Computed values

Crystal & System & Functional & Remark & Result \\
\hline
near-interface N_O plus F in an a-Al2O3/a-InGaZnO4 stack & 6.5 Å into the amorphous InGaZnO4 from interface 1 & r2SCAN meta-GGA & one site in one model; includes a wider rearrangement of the stack; its depth differs with its charge; not checked against measurements & binding energy with respect to atomic F (positive = exothermic binding), q = +1 → +1 4.13 eV; binding energy with respect to atomic F (positive = exothermic binding), q = 0 → 0 4.52 eV; Eb(F) at EF = EC of a-InGaZnO4 (vs. free F atom, Eb > 0 means bound) 3.98 eV \\
V_O–F complex near the a-La2O3/a-SiO2 interface & 2.4 Å into the amorphous La2O3 from interface 1 & HSE06 hybrid DFT & one site in one model; a lower electronic state wasn't relaxed; a broken-symmetry spin state; includes a wider rearrangement of the stack; not checked against measurements & Eb(F) at EF = EC of a-La2O3 (vs. free F atom, Eb > 0 means bound) 6.59 eV \\